DFT results

## tetragonal CaZr₂Ir₂ (space group I4/mmm), -1.5% biaxial strain in the (001) plane
PET-OMAD-S (machine-learned potential) results
volume per atom: 21.6 Å^3/atom

## rhombohedral CdHg₄SeTe₄ (space group R3m), +4.5% biaxial strain in the (11-20) plane
DFT (LDA) results
volume per atom: 33.8 Å^3/atom

## tetragonal YNiHgGe₂ (space group I4̄m2), +2.25% biaxial strain in the (001) plane
HISS results
volume per atom: 18.8 Å^3/atom

## tetragonal Zn₂SnSiAs₄ (space group I4̄2m)
DFT (r2SCAN) results
volume per atom: 23.2 Å^3/atom

## trigonal InAl₂AsSb₂ (space group P3m1)
DFT (LDA) results
volume per atom: 28.0 Å^3/atom

## monoclinic Mg₂PbSe₂S (space group C2/m)
MACE-MPA-0+D3(BJ) (machine-learned potential) results
volume per atom: 21.8 Å^3/atom

## tetragonal Na₂MnGeS₄ (space group I4̄)
r2SCAN+rVV10 results
volume per atom: 22.9 Å^3/atom

## rhombohedral BaPbTe₂ (space group R3̄m)
PET-OMat-S (machine-learned potential) results
volume per atom: 40.0 Å^3/atom